{"formula": "AgHg2SbF6", "sg": "P-31m", "xc": "r²SCAN+rVV10", "total magnetic moment per atom [μ_B/atom]": 0.0}
{"formula": "Ra2AgAu", "sg": "Amm2", "xc": "r²SCAN", "total magnetic moment per atom [μ_B/atom]": 0.0}
{"formula": "Li4CaN2", "sg": "I41/amd", "xc": "r²SCAN", "total magnetic moment per atom [μ_B/atom]": 0.0}
{"formula": "Sb2PoSe2", "sg": "R-3m", "xc": "r²SCAN+D4", "total magnetic moment per atom [μ_B/atom]": 0.0}
{"formula": "tin dichloride difluoride", "sg": "I4/mmm", "xc": "rev-vdW-DF2", "total magnetic moment per atom [μ_B/atom]": 0.0}
{"formula": "Ag3Pb2Mg2F11", "sg": "P-1", "xc": "r²SCAN", "total magnetic moment per atom [μ_B/atom]": 0.0}
{"formula": "Li2MgB2", "sg": "P-6m2", "xc": "r²SCAN", "total magnetic moment per atom [μ_B/atom]": 0.0}
{"formula": "half-Heusler HfCoBi", "sg": "F-43m", "xc": "r²SCAN+rVV10", "total magnetic moment per atom [μ_B/atom]": 0.0}
{"formula": "Tm2GeI2", "sg": "R-3m", "xc": "vdW-DF-cx", "remark": "4f moments left out", "total magnetic moment per atom [μ_B/atom]": 0.0}
{"formula": "ordered Mg0.8Zn0.2Te", "sg": "I-4", "xc": "r²SCAN+rVV10", "total magnetic moment per atom [μ_B/atom]": 0.0}
{"formula": "Mg2B24C", "sg": "P-4n2", "xc": "r²SCAN", "total magnetic moment per atom [μ_B/atom]": 0.0}
{"formula": "brownmillerite dicalcium aluminate", "xc": "r²SCAN", "total magnetic moment per atom [μ_B/atom]": 0.0}
{"formula": "CsPd2Bi4", "sg": "P4/mmm", "xc": "r²SCAN+rVV10", "total magnetic moment per atom [μ_B/atom]": 0.0}
{"formula": "Ba2HgTe", "sg": "Fm-3m", "xc": "GGA-PBEsol", "total magnetic moment per atom [μ_B/atom]": 0.0}
{"formula": "Sr2PbSe3", "sg": "I4/mmm", "xc": "r²SCAN+rVV10", "total magnetic moment per atom [μ_B/atom]": 0.0}
{"formula": "CaMg2Au", "sg": "Cmcm", "xc": "r²SCAN", "total magnetic moment per atom [μ_B/atom]": 0.0}